| Formula | Space group | Case | Functional | Remark | Result |
|---|---|---|---|---|---|
| hydrolytic Si–O bond scission by H3O⁺ in aqueous acid for silicon oxynitride modeled as the SiF3-OSi(NH2)3 cluster | - | 3 additional explicit water molecules, 1 M etchant, associative mechanism | ωB97M-V/C-PCM//B3LYP-D4 | this method missed its lab check | Gibbs energy change ΔG for forming the prereaction complex from the separated reactants at 25 °C -8.5 kJ mol⁻¹; Gibbs free energy of the first intermediate (adduct) relative to the separated reactants at 25 °C -12.4 kJ mol⁻¹; Gibbs free energy of the second intermediate (adduct) relative to the separated reactants at 25 °C -21.2 kJ mol⁻¹; ΔG‡ for H transfer via TS3 measured from the separated reactants at 25 °C 6.0 kJ mol⁻¹; G(INT3, adduct) − G(separated reactants) at 25 °C 3.2 kJ mol⁻¹; ΔG‡ of TS4 (Si–O bond scission) measured from the separated reactants at 25 °C 3.6 kJ mol⁻¹ |
| monoclinic HfO2 | P21/c | As on O's site, charge +2, spin 1/2, on the O site with 3 Hf at a mean 2.08 Å, about C1 symmetry, nucleus: O with 3 Hf at 2.03 to 2.14 Å, 2.67 Å from the atom with the most spin | HSE06 | this charge is never the stable one | isotropic ¹⁷O hyperfine constant A_iso -15.0 MHz; A_dip(¹⁷O) (A∥ = A_iso + 2A_dip) -6.41 MHz; CQ(¹⁷O) -0.87 MHz; asymmetry parameter η 0.58; net unpaired spin inside the atomic Voronoi polyhedron 0.041 electrons; net s-electron spin within the atom's projector augmented-wave sphere 0.002 electrons |
| reaction Al(CH3CH(CH2)CH3)(dmap)* → Al(dmap)* + CH3CH(CH2)CH3* on Al-terminated θ-CuAl2(001) | - | dmap: 1-dimethylamino-2-propoxide | optB88-vdW//rev-vdW-DF2 | the same calculation in rev-vdW-DF2 missed its lab check | forward barrier Ea,fwd, referenced to the adsorbed reactant 0.71 eV |
| clean Ru(0001) surface | - | reaction [C2H5O]* + Hf(NMe2)4 → NMe2* + [C2H5O]Hf(NMe2)3 (Hf(NMe2)4 = tetrakis(dimethylamido)hafnium) at a full inhibitor layer of ethanol (bound by EtOH → C2H5O* + ½ H2; 5.7 per nm²), 1.57 nm² supercell, gas pressure 10 Pa | transition-state theory on r²SCAN+rVV10 | not checked against measurements; from a constrained structure, not a true saddle; the separated products may be too high; the top may be a constrained point on the way into the layer; with estimated vibrations | log10 of net reaction events per site per second at 150 °C, disregarding competing reactions -19.9; log10 of net reaction events per site per second at 250 °C, disregarding competing reactions -17.3; log10 of net reaction events per site per second at 350 °C, disregarding competing reactions -15.5 |
| Hf(MeCp)2Me(OMe) adsorbed on amorphous SiO2 with 2.1 OSiMe3 and 2.1 OH per nm² | - | coverage 0.69 per nm², intact | r²SCAN+rVV10 | one small patch, and a learned potential made the glass; the surface is metastable, as it has a lower form | adsorbate charge state from Bader charge analysis (net charge, electron gain negative) 0.04 e; change in vacuum level on adsorption -0.32 eV |
| BeTe | F-43m, cubic | coherent twin boundary on (111), rotational twin, periodic images 36 Å apart | HSE06 on r²SCAN geometries | not checked against measurements; a shift away from the gap comes only from the repetition | calculated BGN -0.039 eV; valence band maximum relative to that of the perfect crystal 0.010 eV; conduction-band-edge shift with respect to the defect-free crystal, ΔE_CBM 0.049 eV |
| bare Ru(0001) versus hydroxylated monoclinic ZrO2(-111), with 4.5 bridging OH per nm² | - | initial uptake of bis(ethylcyclopentadienyl)ruthenium after the inhibitor butylphosphonic acid (100 Pa; a full layer wherever it stays), p_precursor = 10 Pa | transition-state theory on r²SCAN+rVV10 (no better than guessing on published processes) | this method missed its lab check on sticking probabilities; first steps on ideal surfaces, not a film's selectivity; this approach missed its lab check on selectivity; uptake on Ru(0001) may be too low; uptake on ZrO2 may be too low | log10(R_Ru(0001)/R_ZrO2) for uptake at 150 °C -52.4; log10(R_Ru(0001)/R_ZrO2) for uptake at 250 °C -42.4 |
| amorphous InGaZnO_x (In/Ga/Zn molar ratio 3/1/1) | - | O atom (bonded to 2 In and 1 Ga; 2.71 Å from the defect) at interstitial H (charge -1; as H on metal; nearest metals In at 1.7 Å, In at 2.1 Å, In at 3.1 Å, In at 3.5 Å and Ga at 4.0 Å) | LAK on r²SCAN geometries | such values missed their lab check; a learned potential made the glass; usually not the lowest form at this charge; includes a lasting rearrangement of the glass | ¹⁷O quadrupolar coupling constant C_Q 5.61 MHz |